First-principles data

Q: What does DFT-HSE06 give for K2HfBr6 [Fm-3m, No. 225]?
A: The computed band gap is 4.2 eV.